Calculated properties

Formula & Symmetry & Theory & Total magnetic moment per atom [μB/atom] \\
\hline
BaSrCaFeO6 & F-43m & r2SCAN & 0.40 \\
AlOsO4 & P21/c, #14 & r2SCAN & 0.18 \\